Computed values

| compound | space group | method | lattice constant a [Å] | lattice constant b [Å] | lattice constant c [Å] | density [g/cm³] | mean distance to the nearest neighbour [Å] | shortest distance between two atoms [Å] |
|---|---|---|---|---|---|---|---|---|
| CoNi3 | Imm2 | PBEsol | 2.448 | 8.008 | 4.250 | 9.370 | 2.444 | 2.443 |